Calculated properties

| compound | space group | system | theory | remark | result |
|---|---|---|---|---|---|
| hexagonal Co | P6$_3$/mmc, hexagonal | (0001) cleavage through a layer of interstitial H, 38.25 H per nm² or 2 per primitive cell of the plane, neutral cell, cut between atomic planes 1.98 Å apart | RPBE on rescaled PBEsol geometries | not checked against measurements | relaxed cleavage energy (sum over both faces) 0.361 J m-2 |
| Te(NCO)⁻ + NCO channel of dissociative attachment to Te(NCO)$_2$ in the gas phase | - | - | PBE0-D3(BJ)//ωB97X-D3(BJ) | not checked against measurements | thermochemical threshold at 0 K 0.09 eV |
| amorphous Ga-Zn mixed oxide with a molar Ga-to-Zn ratio of 1:5 | - | O atom (bonded to 2 Ga and 2 Zn; 3.24 Å from the defect) at an O vacancy (charge +2; the missing O was bonded to 4 Zn; nearest metals Zn at 2.4 Å, Zn at 2.5 Å, Zn at 2.5 Å, Zn at 2.7 Å and Zn at 3.6 Å) | LAK on r2SCAN geometries | such values missed their lab check; a learned potential made the glass | C_Q (e²qQ/h) of ¹⁷O 2.91 MHz |
| monoclinic HfO$_2$ | P2$_1$/c, monoclinic | copper at an interstitial site, net spin 1 μB at charge +2 and 0 μB at charge +1 | DD-r2SCAN | one vibration describes it poorly; such values missed their lab check | dimensionless Huang–Rhys coupling constant S for the defect relaxing in charge state +2 from its charge +1 geometry 81; effective phonon energy at charge +2, +2/+1 configuration coordinate 22 meV; dimensionless Huang–Rhys coupling constant S for the defect relaxing in charge state +1 from its charge +2 geometry 77; effective phonon energy at charge +1, +2/+1 configuration coordinate 16 meV; spectral width of the emission at T = 0 K (e⁻ capture, initial q = +2) 0.41 eV |
| substitutional Al_Hf defect at the (110) 180° domain wall of Pca2_1 Hf$_{0.5}$Zr$_{0.5}$O$_2$ | - | with the tetragonal pattern reversed and the polar layers in register, cations ordered in planes that alternate along c, charge -1, defect at (0, 0, 0) of the non-polar parent's cell, one defect per 74 Å² of wall, wall moving with oxygen crossing the cation plane | LDA on r2SCAN+rVV10 geometries | not checked against measurements; depends on the cell's width | energy barrier for moving the defect-free domain wall over the same wall area 0.257 eV |
| cubic NiSi$_2$ | Fm-3m, cubic | nickel self-interstitial | r2SCAN | this method missed its lab check on diffusion in compounds; which defect holds an off-stoichiometry is unsure | E$_a$ of diffusion including the defect formation energy, stoichiometric compound at 300 °C 4.55 eV |
| gaseous NiCl2 | - | - | PBE0-D3(BJ) | - | dipole moment μ 0.00 D; HOMO eigenvalue -9.29 eV; theoretical HOMO–LUMO separation 4.77 eV; E$_{ZPE}$ 6.3 kJ mol⁻¹; S° at 298 K 284 J/(mol K) |
| the reaction Rh(acac)* + O* → Rh* + CH3C(O)2CHC(CH3)O* on Rh(111) | - | acac: acetylacetonate | r2SCAN+rVV10//rev-vdW-DF2 | the same calculation in rev-vdW-DF2 missed its lab check; the saddle is only one stage's, and another may be higher; DFT didn't follow the whole path; the slab's lower magnetic state isn't used | activation barrier from reactants adsorbed at infinite separation 1.42 eV |
| CH$_3$I* → CH$_3$* + I* on the Si-terminated tetragonal WSi$_2$(112) surface | - | - | rev-vdW-DF2 | - | length of the breaking C-I bond in the transition state 2.54 Å; absolute value of the transition-state imaginary frequency, frozen slab 319 1/cm; net atomic Bader charges summed over the adsorbate in the transition state -0.12 e; ZPE difference between transition state and initial state -0.04 eV |
| gas-phase reaction Ti(C5Me5)(OMe)3 + SiH4 → Ti(C5Me5)H(OMe)2 + SiH3(OMe) | - | - | r2SCAN-D4//PBE0-D3(BJ) | not checked against measurements | enthalpy change of the reaction at 298 K 57.3 kJ mol⁻¹ |
| bare (0001) face of ruthenium | - | reaction [C4H9S]* + MoO2Cl2 → Cl* + [C4H9S]MoO2Cl* at a full inhibitor layer of butanethiol (bound by BuSH → C4H9S* + ½ H2; 5.7 per nm²), 1.57 nm² cell | rev-vdW-DF2//r2SCAN+rVV10 | not checked against measurements | E(adsorbed products) − E(separated reactants) -0.67 eV |
| vertical heterostructure of anti-aligned MoS$_2$ (bottom, AbA) and WS$_2$ (top, CbC) monolayers | - | sites lettered from the bottom, anions in capitals, strained to a common lattice, in an applied vertical field D/ε0, positive upward, atoms held fixed | r2SCAN+rVV10 | not checked against measurements | energy relative to AbA BaB stacking at -2 V/nm 16.25 meV per unit cell; energy relative to AbA BaB stacking at -1 V/nm 16.26 meV per unit cell; energy relative to AbA BaB stacking at -0.4 V/nm 16.26 meV per unit cell; energy relative to AbA BaB stacking at 0 V/nm 16.26 meV per unit cell; energy relative to AbA BaB stacking at 0.4 V/nm 16.27 meV per unit cell; energy relative to AbA BaB stacking at 1 V/nm 16.27 meV per unit cell |
| gas-phase reaction CH3OH → CH3 + OH | - | - | r2SCAN+rVV10//PBE0-D3(BJ) | - | molar reaction enthalpy at 298 K 359.5 kJ mol⁻¹ |
| the reaction Al(CH3)2Cl* → Al(CH3)2* + Cl* on Al-terminated RuAl(100) | - | - | harmonic transition-state theory on r2SCAN+rVV10//rev-vdW-DF2 | the same calculation in rev-vdW-DF2 missed its lab check on barriers | lg(k$_{fwd}$/s⁻¹) at 200 °C 6.0; lg(k$_{fwd}$/s⁻¹) at 300 °C 7.2; lg(k$_{fwd}$/s⁻¹) at 400 °C 8.1; lg(k$_{rev}$/s⁻¹) at 300 °C, site-normalised, unit coverages 11.9; log10 of the reaction probability per gas-surface collision at 300 °C 0.0 |
| a-SiO$_2$ slab with 4.1 surface OH per nm² | - | bis(acetylacetonato)dicarbonylruthenium adsorbed on a full inhibitor layer of bis(dimethylamino)dimethylsilane (bound by SiMe2(NMe2)2 + H* → SiC4H12N* + C2H7N; 2.1 per nm²), 1.45 nm² cell | rev-vdW-DF2//r2SCAN+rVV10 | not checked against measurements; one patch of a glass that a learned potential made; the slab has a lower form | molecular ΔE$_{ads}$ (negative for binding) -0.74 eV |
| rutile TiO$_2$ with 1 Be_Ti and 1 V_O per 12-f.u. cell | - | lowest arrangement found, stress-free, space group P1, the ideal rutile cell's axes a ≤ b | r2SCAN+rVV10 | this method missed its lab check; the cell is polar, so this may be a frozen ferroelectric's response; undoped rutile TiO2 comes out much too soft | a-axis soft-mode frequency 81 1/cm; soft-mode frequency ω$_s$ in the b direction 192 1/cm; soft-mode frequency along the c axis 45 1/cm; soft-mode dielectric strength normalised to the sum over all polar phonons (E ∥ a) 0.12; ratio of the soft-mode dielectric strength to the ionic permittivity along b 0.22; relative contribution of the soft mode to the lattice dielectric constant along c 0.23 |
| SiO2 on Si0.75Ge0.25(001) strained to Si | - | O atom (bonded to 2 Si at 1.65 to 1.66 Å with an angle of 148°; 3.7 Å from the defect's centre; 0.2 Å into the Si0.75Ge0.25 from the interface) at interstitial H (charge -1; 3.4 Å into the Si0.75Ge0.25 from the interface) in a stack | HSE06 | one small model of the interface; the alloy is an ordered stand-in | IAO-derived net atomic charge q(O) in the ground state -0.88 e |
| the gas-phase dissociation SnCl2(NHMe2)⁺ → SnCl(NHMe2) + Cl⁺ | - | - | ωB97M-V//ωB97X-D3(BJ) | not checked against measurements | reaction energy for dissociation at 0 K 8.70 eV |
| a-Ta$_2$O$_5$ slab with 4.7 surface OH per nm² | - | reaction C4H10O3P* + H2 → BuPO3H2 + H* at a full inhibitor layer of butylphosphonic acid (bound by BuPO3H2 + OH* → PC4H10O3* + H2O; 4.7 per nm²), 1.27 nm² cell, gas at 10 Pa | transition-state theory on r2SCAN+rVV10 | this method missed its lab check on layers' densities and losses; one patch of a glass that a learned potential made; the reference surface relaxed to a lower form; the slab has a lower form | E$_a$(from adsorbed state, 250 °C) in the Arrhenius rate law 0.90 eV; lg(A/s⁻¹) for the forward reaction of the adsorbed reactant, T = 250 °C 11.3; log10 of the first-order rate constant for reaction of the adsorbed species, in s⁻¹, at 250 °C 2.7; log10 k$_r$ (reverse reaction, k$_r$ in s⁻¹) at 250 °C 12.9; Arrhenius activation energy for desorption of the gaseous product at 250 °C 2.03 eV; lg(A/s⁻¹), desorption of the gaseous product, T = 250 °C 21.4 |
| an interstitial O2 molecule in amorphous InGaZnO4 (cooled at 3 K/ps) | - | at a site beside a void where it rests at charge 0 as a triplet O2 molecule, with O bonded to Zn at 2.43 Å, and O bonded to no metal | r2SCAN | a learned potential made the glass; not checked against measurements, and a related check on crystals missed; one site in one model; includes a lasting rearrangement of the glass | trap depth E$_c$ − E$_t$ (0/2-) 0.45 eV; trap depth E$_c$ − E$_t$ (0/-) 0.47 eV |
| gaseous Si(allyl)Me3 | - | name: (allyl)trimethylsilane | ωB97M-V//ωB97X-D3(BJ) | - | energy of the optimised cation relative to the vertically ionised molecule -0.68 eV |
| aqueous conversion of [Ga(C6H4O2)2(H2O)]⁻ (trigonal bipyramidal, singlet, ligand bound by 4 phenolic O) to [Ga(C6H4O2)2(H2O)2]⁻ (octahedral, singlet, ligand bound by 4 phenolic O) | - | balanced by liquid water; ligand, in any protonation state: catecholate | r2SCAN-D4/SMD//B3LYP-D4 with no outer waters | not checked against measurements | standard-state Gibbs free energy change (25 °C) 1.9 kJ mol⁻¹ |
| breaking of the Ti-O bond in a cluster model of TiO$_2$, TiF$_3$-OTi(OH)$_3$, on reaction with H$_3$PO$_4$ in the aqueous phase | - | 3 further explicit waters, etchant at 1 mol/L, a path on which the metal first binds the new group | r2SCAN-D4/SMD//B3LYP-D4 | this method missed its lab check; includes the metal's uptake of water; the metal may hold too few waters; forms with a further bridge, which can be much lower, were left out | G$_{rel}$ of the reactant complex (RC) at 25 °C, with the infinitely separated reactants set to zero -24.4 kJ mol⁻¹; free energy of TS1 (Ti–O formation with H transfer) relative to the isolated reactants at 25 °C -5.1 kJ mol⁻¹; ΔG(INT1) at 25 °C relative to separated reactants (scissile bond intact, incoming non-water ligand coordinated to the metal) -42.8 kJ mol⁻¹; ΔG‡(TS2, H transfer) measured from the separated reactants at 25 °C -32.1 kJ mol⁻¹; relative Gibbs energy ΔG of INT2 (bond uncleaved, incoming non-water group bound to the metal, 25 °C, separated reactants as zero) -32.2 kJ mol⁻¹; G$_{rel}$ of the 3rd TS (Ti-O bond-breaking step, T = 25 °C, zero at isolated reactants) -1.0 kJ mol⁻¹ |
| aqueous half-reaction [Cr(OH)2(H2O)4]⁺ + e⁻ ⇌ [Cr(OH)2(H2O)2] + 2 H2O | - | - | ωB97M-V/SMD//B3LYP-D4 with 12 explicit outer waters | the method's mean absolute error on like measurements is 0.19 V | standard redox potential (vs. SHE) -0.82 V |
| the gas-phase reaction AlMe2(acac) → AlMe(acac) + Me | - | acac: acetylacetonato | a collision-limit estimate on ωB97M-V//PBE0-D3(BJ) | not checked against measurements | log₁₀ of the upper-bound high-pressure-limit rate coefficient in s⁻¹ at 200 °C -23.6; log₁₀ of the upper-bound high-pressure-limit rate coefficient in s⁻¹ at 300 °C -16.3; log₁₀ of the upper-bound high-pressure-limit rate coefficient in s⁻¹ at 400 °C -11.1 |
| gaseous Si2H6 | - | name: disilane | r2SCAN-D4//ωB97X-D3(BJ) | this method's mean absolute error is over its lab check's limit | IP_vert 10.44 eV |
| gas-phase formation of BCl(CH$_3$)$_2$ and SiH$_2$ClCH$_3$ from B(CH$_3$)$_3$ and SiH$_2$Cl$_2$ via ligand exchange | - | - | ωB97X-D3(BJ) | - | B-Cl bond length in the first product (bond formed by the reaction) 1.78 Å; Mayer bond order of the first product's new boron–chlorine bond 1.27; net atomic charge of B in the first product by Hirshfeld partitioning 0.20 e; r(Si–C) for the bond formed in the second product 1.86 Å; Mayer bond order of the new Si-C bond in the second product 1.13; Hirshfeld atomic charge of Si in the second reaction product 0.35 e |
| gas-phase dissociative ionization e⁻ + ZnEt(NEtMe) → ZnEt⁺ + NEtMe + 2 e⁻ | - | - | PBE0-D3(BJ)//ωB97X-D3(BJ) | not checked against measurements | thermochemical threshold at 0 K 9.77 eV |
| Mo(110), with half a layer of O in threefold hollows (2×1) | - | surface O atom (bonded to 3 Mo, and to Ru of the adsorbate; 0.1 Å above the adsorbate-free surface's top heavy atom) beside reacted tricarbonyl(2,3-dimethylbutadiene)ruthenium (split into C8H10O2Ru (on Mo and O) and CO (on Mo)), coverage 0.89 per nm² | r2SCAN ΔSCF on r2SCAN+rVV10 geometries | its lab check passed, but had no case like this; other products may be lower | O 1s core-level binding energy (CLBE, Fermi-level reference, aligned to one measured peak) 530.44 eV |
| surface step CHCHCHCHCHCHCHCH* + O* → CHCHCHCHCHCHCCH* + OH* on the (111) face of copper | - | - | RPBE//rev-vdW-DF2 | - | activation barrier from reactants adsorbed at infinite separation 1.21 eV |
| the aqueous equilibrium [SeO3(OH)]⁻ ⇌ [SeO4]²⁻ + H⁺ | - | - | PBE0-D3(BJ)/SMD//B3LYP-D4 with 12 explicit outer waters | the same calculation in ωB97M-V/SMD missed its lab check; the method's mean absolute error on like measurements is 2.2 log units | pKa value at 25 °C 2.4 |
| amorphous In-Zn mixed oxide with a molar In-to-Zn ratio of 1:1 | - | O atom (neighbours Zn at 1.92 Å (which has 4 O), In at 2.20 Å (6 O), In at 2.24 Å (6 O), In at 2.24 Å (6 O); 2.43 Å from the defect) at interstitial H (charge 0; as H on metal; nearest metals Zn at 1.8 Å, Zn at 1.8 Å, In at 3.6 Å, In at 3.6 Å and Zn at 3.6 Å) | r2SCAN | a learned potential made the glass; this form is never the stable one in HSE06 | l = 0 component of the spin population in the atom's PAW augmentation sphere 0.005 electrons; p-electron spin moment of the atom within its PAW sphere 0.093 electrons |